First-principles data

formula	symmetry	case	method	remark	result
rhombohedral ZnCd4S2Te3	R3m, No. 160	-	PBEsol	-	shear modulus (Hill average) 16.31 GPa; Young's modulus (Hill average) 44.02 GPa; elastic constant C11 74.23 GPa; elastic constant C12 36.29 GPa; elastic constant C13 33.34 GPa; elastic constant C33 84.42 GPa
β-yttrium pyrosilicate	C2/m, No. 12	+2% biaxial (001) strain at constant perpendicular cell length	r²SCAN	-	mean distance to the nearest neighbour 1.756 Å; shortest distance from Y to its first shell of neighbours 2.279 Å; longest distance from Y to its first shell of neighbours 2.364 Å
HfRhCuSn	F-43m	-	HSE06	-	lowest optical phonon at the zone centre (negative if imaginary) 107.6 cm⁻¹
Li2LaAlO4	I-42m	+1.6% biaxial strain in the (110) plane	LDA	-	energy relative to the unstrained cell 2.971 meV/atom; mean in-plane stress, positive in tension 2.862 GPa
rhombohedral InAlO3	R3m, No. 160	uniaxially strained by +1% along [11-20]	MVS	-	computed smallest direct gap 3.448 eV
monoclinic HfZrS4	P2/m, No. 10	-	HSE06+D3	-	computed smallest direct gap 1.877 eV
tetragonal CaAgGaAl2	I4mm, No. 107	-	PBEsol	-	volume 19.6 Å³ per atom
rhombohedral Ga2NAs	R3m, No. 160	6 GPa	r²SCAN	-	density of states within about 0.2 eV of the Fermi level 0.103 states/eV per atom; resistivity times mean free path, ρλ (mean over directions) 54.29 10⁻¹⁶ Ω m²; resistivity times mean free path, ρλ (in the basal plane) 43.91 10⁻¹⁶ Ω m²
Hf3ZrTi2N6	P-6m2	-	SCAN	-	density of states within about 0.4 eV of the Fermi level 0.278 states/eV per atom
B20 nickel monosilicide	P2_13, No. 198	[001] axis strained by +2.4%, remaining dimensions unchanged	PBEsol	-	density of states within about 0.2 eV of the Fermi level 0.341 states/eV per atom; energy relative to the unstrained cell 4.964 meV/atom; uniaxial stress, positive in tension 5.518 GPa
Cs5HBr4	C2/m	-	r²SCAN	-	highest zone-centre vibration of the computed cell 448.9 cm⁻¹
1T-hafnium diselenide	-	uniaxially strained by +0.8% along [1-100]	LDA	without LO-TO splitting	top optical phonon 219 cm⁻¹
Nb2Co3NiSi4	C222	-	r²SCAN	-	density of states within about 0.4 eV of the Fermi level 0.512 states/eV per atom; spin polarisation near the Fermi level 5.90 %; shear modulus (Hill average) 111.7 GPa; Young's modulus (Hill average) 285.7 GPa; highest zone-centre vibration of the computed cell 552.4 cm⁻¹; largest spin moment on one atom 0.332 μB
trigonal NaInGeF6	P312, No. 149	-	r2SCAN0+SOC	-	computed smallest direct gap 6.002 eV
rhombohedral Pt3STe3Se2	R3, No. 146	-	r²SCAN	doubtful: it includes the strain energy of another functional's geometry	energy of formation -0.41 eV per atom
Mg2BeZnS4	R3m	-	PBEsol	-	elastic Debye temperature 373.1 K
orthorhombic Na4LiI5	Immm, No. 71	-	PET-OMat-S (machine-learned potential)	without LO-TO splitting	top optical phonon 197 cm⁻¹
rhombohedral Ga3AlAs3Sb	R3m, No. 160	+2.4% [0001]/[1-100] shear strain	HSE06	-	computed band gap 0.67 eV
triclinic Ag2InAlS2Se2	P1, No. 1	-	HSE06	without LO-TO splitting	top optical phonon 422 cm⁻¹
monoclinic Sr3Mg2As4	C2/m, No. 12	-	rev-vdW-DF2	-	volume 26.9 Å³ per atom
tetragonal HfAg5	P4/mmm, No. 123	-1% equibiaxial strain in (001)	mBEEF	-	density of states within about 0.2 eV of the Fermi level 0.512 states/eV per atom; energy relative to the unstrained cell 1.674 meV/atom; mean in-plane stress, positive in tension -1.206 GPa
Eu2Rh4AsP3	Amm2	-	PET-OMat-S (machine-learned potential)	-	energy of formation -0.97 eV per atom
monoclinic bismuth disulfide (BiS2)	C2/c, No. 15	-	HSE06	-	computed smallest direct gap 1.167 eV
Ir7Rh2	P-31m	-	PBEsol	-	volume 13.9 Å³ per atom